{"compound": "monoclinic Ag2GaAlO4", "space_group": "P2/c", "method": "r²SCAN", "magnetic moment [Bohr magnetons per atom]": 0.0}
{"compound": "Co12Pt4N3", "space_group": "I4/mmm", "method": "r²SCAN", "magnetic moment [Bohr magnetons per atom]": 1.2}